First-principles data

diamond cubic Si (Fd-3m), Al on Si's site next to Se on Si's site, net spin 0 μB at charge +1 and 1 μB at charge 0
functional: DD-r2SCAN
remark: such barriers missed their lab check, and real ones can be far lower
Marcus capture barrier (electron capture at charge +1): 0.29 eV

3C-SiC (F-43m), vacancy of C, net spin 0 μB at charge +2 and 1 μB at charge +1
functional: HISS
remark: the carrier changes its orbital on the way; such barriers missed their lab check, and real ones can be far lower
Marcus capture barrier (electron capture at charge +2): 0.00 eV
classical capture barrier from the configuration-coordinate curves (hole capture at charge +1): 0.73 eV
Marcus capture barrier (hole capture at charge +1): 0.92 eV